crystal	space group	system	theory	remark	result
second transition state (TS2) on the pathway in which H2PO4⁻ attacks Si(CH3)2(NH2)-NHSiH3 (a cluster representing SiCN) in water and breaks its Si–N bond	-	3 further explicit waters, etchant at 1 mol/L, associative path; at this point: H transfer	B3LYP-D4/C-PCM	-	Si-N distance (bond to the leaving group) 1.914 Å; magnitude of the imaginary frequency 609 cm-1
diamond-cubic Ge	Fd-3m	O interstitial migration, path: the lowest for long-range travel, charge 0	HSE06	-	migration barrier 2.12 eV
amorphous indium zinc oxide with an atomic In:Zn ratio of 5:1	-	In atom (with a share of the trapped electrons; neighbours O at 2.09, 2.11, 2.16 and 2.19 Å; nearest metal Zn at 2.98 Å; 2.12 Å from the defect) at an O vacancy (charge 0; the missing O was bonded to 3 In and 1 Zn; nearest metals In at 2.1 Å, Zn at 2.1 Å, In at 2.1 Å, In at 2.4 Å and In at 3.8 Å)	r²SCAN	such values missed their lab check, which had only other elements; a learned potential made the glass; it may ionize in a larger cell	quadrupole coupling C_Q of ¹¹⁵In 147 MHz; field-gradient asymmetry η 0.79
1T-HfSe2 monolayer, free-standing, with adjacent upper-face and lower-face Se vacancies at minimum separation and one Ga atom	-	-	HSE06+rVV10 on r2SCAN+rVV10 geometries	not checked against measurements; may not be converged; the empty opening is metastable; assumes that the spin changes freely; leaving the opening costs more	barrier to pass through the sheet from where it lands 0.09 eV
wurtzite AlN	-	complex of Li at the Al position and Zn at the Al position, charge-state-specific ground-state geometry	DD-r2SCAN	not checked against measurements	lowest principal value of the elastic dipole (positive if it expands the crystal) (charge -1, Fermi level at the valence band top) 2.6 eV; middle principal value of the elastic dipole (positive if it expands the crystal) (charge -1, Fermi level at the valence band top) 14.8 eV; highest principal value of the elastic dipole (positive if it expands the crystal) (charge -1, Fermi level at the valence band top) 17.8 eV
the reaction Ni(CH2CHCH2)(Cp)* → Ni(cyclo[CCHCHCHCH])(CH2CHCH2)* + H* on Al/Ni-terminated NiAl(110)	-	-	harmonic transition-state theory on rev-vdW-DF2	this method missed its lab check on barriers; an adsorbate's ring lies on the surface, and has nearly left its metal	log10 of the backward rate constant in s⁻¹ (300 °C, per site at unit coverages) -1.2
vacant O site near the interface of orthorhombic-phase Hf0.5Zr0.5O2(100) on amorphous Al2O3	-	at a depth of 0.7 Å in amorphous Al2O3 from interface 1, with 2 Al and 1 Hf nearest neighbors	HSE06	one site in one model	net spin moment (charge state +1) 1 μB; shortest distance across the vacancy, Al-Hf (charge state +1) 2.98 Å; largest Hirshfeld spin of one atom, on Hf (charge state +1) 0.31 μB
intermediate in the aqueous cleavage of the Si-H bond of Si(OSiH3)2(SiH3)-H (a cluster model of silicon's native oxide) by HF with H3O⁺	-	3 further explicit waters, etchant at 1 mol/L, its parts already together, associative path; at this point: adduct	ωB97M-V/SMD//B3LYP-D4	-	Si-H Wiberg bond order (bond to the leaving group) 0.85; intrinsic atomic orbital charge on the central Si 1.25 e; intrinsic atomic orbital charge on the leaving H -0.20 e; Si-F Wiberg bond order (new bond) 0.45
SiO2 on pseudomorphic Si0.5Ge0.5(001) with the in-plane lattice constant of Si	-	Si dangling bond (backed by two Si and one Ge, a model of the Pb1 centre) near the interface, 1.0 Å into the Si0.5Ge0.5 from interface 1, total charge 0, reaction: Si• + HCl → Si-Cl + H	HSE06	one path at one site in one model; not checked against measurements	reaction energy (final less initial state) 1.29 eV
SiH3Cl* → SiH3* + Cl* on NiSi2(111), Si-terminated, 7.8 CO nm⁻² precoverage	-	lateral cell area: 1.15 nm²	r2SCAN+rVV10//rev-vdW-DF2	the same calculation in rev-vdW-DF2 missed its lab check on clean surfaces' barriers; the layer has a lower arrangement that the search missed; the surface itself rearranges; counts from the reactant's rearranged layer; the top may be too high, as its layer is in a higher form than the reactant's; the layer is metastable; it binds differently on the clean surface	energy of the transition state less that on the clean surface, both relative to the gas 0.61 eV
bare Cu(111)	-	surface Cu atom (bonded to H and 9 Cu, and to Si of the adsorbate; level with the adsorbate-free surface's top heavy atom; one of 2 alike) beside intact adsorbed SiH2(NEt2)2, coverage 0.67 per nm²	r2SCAN ΔSCF on r2SCAN+rVV10 geometries	its lab check passed, but had no case like this	core-level Cu 2p3/2 binding energy (from the Fermi level, calibrated to one measured line) 933.27 eV; core-level Cu 2p3/2 binding-energy shift (relative to the substrate's own line) 0.46 eV; initial-state part of the Cu 2p3/2 shift (relative to the substrate's own line) 0.62 eV; final-state (screening) part of the Cu 2p3/2 shift (relative to the substrate's own line) -0.16 eV
surface reaction SiH3N(CH3)2_ad → SiH2N(CH3)2_ad + H_ad on Si-terminated WSi2(112) (tetragonal phase) in the presence of 14.5 coadsorbed F per nm²	-	lateral cell area: 1.24 nm²	harmonic transition-state theory on r2SCAN+rVV10//rev-vdW-DF2	the same calculation in rev-vdW-DF2 missed its lab check on clean surfaces' barriers; the layer has a lower arrangement that the search missed; the surface itself rearranges; the layer rearranges into a higher form than its reference, and a lower one may exist; may include a further rebuilding of the surface; any barrier to entering the layer is left out; may be too fast, as any rise to the separated fragments isn't counted	log10 of the reaction probability per collision from the gas (300 °C, if the layer doesn't block it) -6.2
monoclinic Ga2O3	-	complex of N at the O position and Zn at the Ga position, charge +3, spin 1/2, on the Ga site with 4 O at a mean 1.84 Å and the O site with 3 Ga at a mean 1.91 Å, about Cs symmetry, nucleus: Ga with 6 O at 1.86 to 2.25 Å, 2.62 Å from the atom with the most spin	PBEsol on HSE06 geometries	the isotropic part lacks core polarization	isotropic ⁶⁹Ga hyperfine coupling a 55.2 MHz; axial ⁶⁹Ga hyperfine coupling b (A∥ = a + 2b) 3.06 MHz
c-BN	-	interstitial Si, BTE-RTA, T = 300 K, q = +2, n_def = 1e20 cm⁻³, carrier-phonon scattering not included	r2SCAN + T-matrix and Boltzmann transport	this method missed its lab check on dopants that give free carriers; the defect's scattering is probably a little low	phonon frequency (below which 50% of the heat is carried) 10 THz; phonon mean free path (below which 50% of the heat is carried) 71 nm
hexagonal GeO2	-	interstitial Zn, lowest-energy structure on the migration pathway	HSE06	a rival form or path lies close; not checked against measurements	lowest principal value of the elastic dipole (positive if it expands the crystal) (charge +2, Fermi level at the valence band top) 0.4 eV; middle principal value of the elastic dipole (positive if it expands the crystal) (charge +2, Fermi level at the valence band top) 2.1 eV; highest principal value of the elastic dipole (positive if it expands the crystal) (charge +2, Fermi level at the valence band top) 2.2 eV
gas-phase dissociative ionization e⁻ + Zr(OMe)4(NCMe) → Zr(OMe)3(NCMe)⁺ + OCH3 + 2 e⁻	-	NCMe: acetonitrile	B2GP-PLYP-D3(BJ)//ωB97X-D3(BJ)	not checked against measurements	thermochemical threshold energy at 0 K 8.74 eV
cubic SeZn	-	As at the Se position, N_defect = 1e20 cm^-3, charge state -1, free-carrier scattering omitted	r2SCAN + T-matrix and Boltzmann transport	this method missed its lab check on dopants that give free carriers; the defect's scattering is probably a little low; the change in the bonds probably reaches beyond the atoms calculated	reduction of the lattice thermal conductivity at 300 K 5.5 %; added thermal resistivity at 300 K 3.2 m K/kW
CH3CHCH2* ⟶ CH2CHCH2* + H* on a 5.1 nm⁻² Cl-precovered, Si-terminated IrSi(011) surface (b < a < c)	-	lateral cell area: 1.57 nm²	harmonic transition-state theory on rev-vdW-DF2	this method missed its lab check on clean surfaces' barriers; the layer rearranges into a higher form than its reference, and a lower one may exist; any barrier to entering the layer is left out	log10 of the reaction probability per collision from the gas (300 °C, if the layer doesn't block it) -3.6
Si–O bond cleavage in Si(OSiH3)(OH)2-OH (SiO2 cluster model) by HF with HCl in aqueous solution	-	with 3 extra water molecules treated explicitly, 1 mol L⁻¹ preassembled etchant, via an associative pathway	DLPNO-CCSD(T)/CBS//B3LYP-D4 plus ωB97M-V/SMD solvation	this method missed its lab check; the change with temperature is unreliable	log10 of the Eyring rate per bond in s⁻¹ (80 °C, 1 mol/L of preassociated etchant) 1.7
Si0.5Ge0.5(100)-(2×1), with one Cl on each dimer atom	-	one impact of a neutral 25 eV Ne atom, incident along the normal, aimed at a point 0.1 Å from the highest Si atom, on a line that passes 0.64 Å from Cl 1.9 Å above the top and 0.10 Å from Si at the top, slab at 0 K	r2SCAN molecular dynamics	not checked against measurements; one trajectory, not a mean	number of the slab's bonds left broken (between the atoms that remain, after relaxing) 3; number of new bonds in the slab (between the atoms that remain, after relaxing) 2
clean Si(001)-2×1	-	band of the bend of GeH bonded to three Si (2 modes per cell) at the reacting site after the step SiH2Cl2(g) → SiHCl2* + H* (at neighbouring atoms of two dimers in one row (bare Ge and bare Ge)), 2.4 nm² cell	rev-vdW-DF2	not checked against measurements; the product may have lower forms	infrared intensity (per cell, field normal to the surface) 0.0 km/mol
amorphous indium gallium oxide with an atomic In:Ga ratio of 1:5	-	O atom (of a hydroxyl; neighbours Ga at 2.10 Å (which has 6 O), In at 2.13 Å (6 O), In at 2.33 Å (5 O); H at 0.980 Å; 0.98 Å from the defect) at interstitial H (charge +1; as a hydroxyl; nearest metals Ga at 2.3 Å, In at 2.4 Å, Ga at 2.5 Å, In at 2.7 Å and Ga at 2.8 Å)	LAK with a full core hole on r2SCAN geometries	such values missed their lab check; a learned potential made the glass	shift of the onset of the O K-edge absorption (relative to the same atom without the defect) 2.34 eV; shift of the centroid of the O K-edge absorption (relative to the same atom without the defect) 0.92 eV
held-flat layered hexagonal Zn0.67Mg0.33O with S on the anion site at 8.33% occupancy	-	fully relaxed, single Zn32Mg16O44S4 SQS	PBEsol	not checked against measurements	energy relative to the wurtzite phase 99.3 meV per formula unit
gas-phase dissociative electron attachment e⁻ + Ta(vinyl)F4 → Ta(vinyl)F3 + F⁻	-	-	CCSD(T)//ωB97X-D3(BJ)	not checked against measurements	thermochemical threshold energy at 0 K 2.78 eV